Ti3Al (0001)/Pt3Ge (101) interface | r2SCAN+rVV10 | work of separation: 5.07 J m-2 | shortest film–substrate distance: 2.57 Å | ΔΦ (film relative to the substrate): -0.98 eV